| Compound | Space group | Theory | Result |
|---|---|---|---|
| tetragonal lanthanum(III) molybdate | P-421m | DFT (r2SCAN) | stiffness matrix element C11 89.6 GPa; stiffness matrix element C12 37.5 GPa; stiffness matrix element C13 32.3 GPa; stiffness matrix element C33 81.8 GPa; stiffness matrix element C44 18.3 GPa; stiffness matrix element C66 22.4 GPa |
| tetragonal Nb2Co2Al | P4/mbm | DFT (r2SCAN) | K0 178 GPa |
| orthorhombic EuMgH4 | Cmc21 | DFT (r2SCAN) | EFG tensor eigenvalue Vzz for Eu 12.5 ×10²¹ V/m²; (Vxx − Vyy)/Vzz at the Eu site 0.32; absolute value of the nuclear quadrupole coupling constant of europium 274 MHz; highest nuclear quadrupole resonance frequency of europium 80.6 MHz; EFG tensor eigenvalue Vzz for Mg -0.91 ×10²¹ V/m²; (Vxx − Vyy)/Vzz at the Mg site 0.69 |
| Ba2RhPd4Sb3 | P-4m2 | DFT (r2SCAN) | occupation n_5p per Ba atom 6.0; centre of gravity of the occupied Ba 5p states with respect to the Fermi energy -13.32 eV; occupation n_4d per Rh atom 8.5; centre of gravity of the occupied Rh 4d states with respect to the Fermi energy -1.66 eV; occupation n_4d per Pd atom 9.4; centre of gravity of the occupied Pd 4d states with respect to the Fermi energy -3.16 eV |
| hexagonal CaSn5 | P6/mmm | DFT (r2SCAN) | mean net atomic charge of Ca from Bader analysis 1.37 e; mean net atomic charge of Sn from Bader analysis -0.27 e |
| tetragonal BaPt2S3 | P41212 | r²SCAN shifted to the HSE06 gap | theoretical E_onset − Eg 0.18 eV; optical absorption edge at 10 μm⁻¹ (direct transitions only) 2.87 eV; absorption coefficient at 589 nm from direct transitions 0.00 per μm; limiting efficiency of a 0.5-micrometre-thick solar cell based on the direct absorption spectrum 12.1 % |
| ScHfAl | I4mm | DFT (r2SCAN) | width of the photon-energy range with hyperbolic dispersion 0.00 eV; interband ε2 averaged over 800–2500 nm 35 |
| hexagonal Gd3CuAl3Ge2 | P-62m | DFT (r2SCAN) | EFG tensor eigenvalue Vzz for Gd 5.42 ×10²¹ V/m²; (Vxx − Vyy)/Vzz at the Gd site 0.23; absolute value of the nuclear quadrupole coupling constant of gadolinium 166 MHz; highest nuclear quadrupole resonance frequency of gadolinium 83.9 MHz; EFG tensor eigenvalue Vzz for Cu -1.29 ×10²¹ V/m²; (Vxx − Vyy)/Vzz at the Cu site 0.10 |